Calculated properties

HSE06+D3(BJ) gives Mo_Si near the interface of monolayer MoS2 capped with amorphous SiO2 (distance to interface 2 = 6.9 Å, in a-SiO2, O coordination number 4) (remark: one site in one model; this method missed its lab check) an isotropic 95Mo hyperfine parameter at the most spin-polarized atom in charge state -1 of 21.3 MHz.